Calculated properties

When a neutral Zr vacancy (next to 4 C and 2 N) in HfZr3CN3 in P4mm (32-atom cell, from the pure elements) is calculated with MACE-MPA-0 (machine-learned potential), the formation energy E_f is 5.5 eV. When a neutral vacant Ge site (site 7 of 10) in SnGe₅ in P3m1 (48-atom cell) is calculated with HISS (remark: doubtful: the moment doesn't fit the electron count, so bands are partly filled on this k-mesh), the computed ε(lowest unoccupied) − ε(highest occupied) is 0.000 eV, the total magnetization of the cell is 1 μB and the maximum atom-resolved spin moment is 0.097 μB.